DFT results

formula; space group; theory; result
tetragonal Ca1 In9 Y2; P4/mmm; DFT (r2SCAN); "bare Drude plasma energy 6.09 eV; lowest plasmon frequency 11.95 eV; −ε_1/ε_2 at 633 nm 0.91; solar energy absorption of an opaque layer 25 %; light transmittance τ_v of a 10 nm layer 18 %; hyperbolic window width 0.00 eV"
tetragonal Fe1 Mg1 Rh2; P4/mmm; DFT (r2SCAN); "bare Drude plasma energy 5.04 eV; minimum principal-axis bare plasma energy ħω_p,min 4.71 eV; lowest plasmon frequency 15.30 eV; solar energy absorption of an opaque layer 41 %; light transmittance τ_v of a 10 nm layer 15 %; hyperbolic window width 0.00 eV"
monoclinic Au2 Mg8 Ni1; C2/m; DFT (r2SCAN); "bare Drude plasma energy 5.96 eV; minimum principal-axis bare plasma energy ħω_p,min 5.18 eV; lowest plasmon frequency 10.48 eV; −ε_1/ε_2 at 633 nm 0.82; solar energy absorption of an opaque layer 24 %; light transmittance τ_v of a 10 nm layer 21 %"
orthorhombic Ca1 Ga2 Pd1 Si1; Cmcm; DFT (r2SCAN); "bare Drude plasma energy 4.72 eV; minimum principal-axis bare plasma energy ħω_p,min 4.53 eV; lowest plasmon frequency 14.15 eV; −ε_1/ε_2 at 633 nm 0.06; solar energy absorption of an opaque layer 42 %; light transmittance τ_v of a 10 nm layer 25 %"